{"compound": "monoclinic ordered CoNiSi0.5Ge0.5", "space_group": "Pm", "method": "SevenNet-l3i5 (machine-learned potential)", "bulk elastic modulus [GPa]": 180}
{"compound": "monoclinic PdPtTe2Se2", "space_group": "Pm", "system": "neutral Te on the Pd site, supercell of 24 atoms", "method": "GGA-PBE", "mean density of states in a window of roughly ±0.4 eV centred on EF [states/eV per atom]": 0.406}
{"compound": "monoclinic MoHfAs4 (010)", "space_group": "Cm", "system": "6.7 Å thick film", "method": "r²SCAN", "work function [eV]": 4.54}
{"compound": "orthorhombic ordered Hf0.5Zr0.5O2 (100)", "space_group": "Pmmn", "system": "5.4 Å thick film", "method": "HSE06@PBE", "E_vac − E_CBM [eV]": 1.52}
{"compound": "cristobalite SiO2 (001)", "space_group": "P41212", "system": "8.7 Å thick film", "method": "r2SCAN+D3(BJ)", "remark": "doubtful: it includes the strain energy of another functional's geometry", "surface energy γ [J/m2]": 2.27, "lab value": "SiO2 (phase not stated): mean surface energy = 0.287 J/m² (surface free energy in vacuo)"}
{"compound": "L12-ordered Au3Ag", "system": "substitutional Li impurity at the Ag site, substituted fraction x = 1/8", "method": "GGA-PBEsol", "cell parameter a [angstrom]": 4.065, "mean distance between the dopant and its 12 nearest neighbours [angstrom]": 2.844, "ΔV/V (per-atom volumes) [%]": -0.656}
{"compound": "cubic Cd3Pd", "space_group": "Pm-3m", "system": "substitutional Cu impurity at the Pd site, substituted fraction x = 1/8", "method": "GGA-PBEsol", "remark": "doubtful", "mean density of states in a window of roughly ±0.4 eV centred on EF [states/eV per atom]": 0.319}
{"compound": "orthorhombic ordered LiCl0.75Br0.25", "space_group": "Cmmm", "system": "neutral Li vacancy (next to 1 Br and 5 Cl), supercell of 32 atoms", "method": "GGA-PBE", "remark": "doubtful: the moment doesn't fit the electron count, so bands are partly filled on this k-mesh", "net spin magnetic moment per cell [μB]": 0.808, "largest atomic spin magnetic moment [μB]": 0.136}
{"compound": "rhombohedral ordered Sn0.5Ge0.3Si0.2", "space_group": "R3m", "system": "substitutional Al impurity at the Sn site (next to 3 Ge and 1 Sn), doped with 20% aluminum", "method": "r²SCAN", "cell parameter a [angstrom]": 4.194, "c-axis length [angstrom]": 53.03, "mean distance between the dopant and its 4 nearest neighbours [angstrom]": 2.553, "ΔV/V (per-atom volumes) [%]": -4.417}
{"compound": "tetragonal ZrHfCN (110)", "space_group": "P4/mmm", "system": "6.9 Å thick film", "method": "GGA-PBE", "work function [eV]": 2.65}
{"compound": "triclinic ordered Mg0.3Cd0.5Zn0.2S0.6Se0.4", "space_group": "P1", "method": "PET-OMat-S (machine-learned potential)", "polycrystalline shear wave velocity [km s⁻¹]": 2.145, "Debye temperature (elastic) [K]": 244.0}
{"compound": "monoclinic Li2CO3", "space_group": "C2/m", "method": "GGA-PBE", "⟨ε∞⟩": 2.581, "directionally averaged long-wavelength refractive index": 1.607, "lab value": "Li2CO3 (monoclinic, C2/c): refractive index = 1.43 (at 589 nm, lower of two listed values)"}